Compound  Symmetry  Theory  Average Bader volume of Ta [Å3]  Average Bader volume of Nb [Å3]  Average Bader volume of Pt [Å3]
TaNb2Pt3  #51  r²SCAN  13.2  13.2  19.1